Calculated properties

According to PBEsol on HSE06 geometries, O-site F paired with Zr-site Ca in monoclinic ZrO₂ (charge 0, spin 1/2, on the O site with 3 Zr at a mean 2.09 Å, about C1 symmetry) (remark: this charge is never the stable one) has a spin population summed over all Ca atoms of 0.01 electrons, a spin population summed over all F atoms of 0.00 electrons, a spin population summed over all O atoms of 1.00 electrons and a spin population summed over all Zr atoms of -0.02 electrons.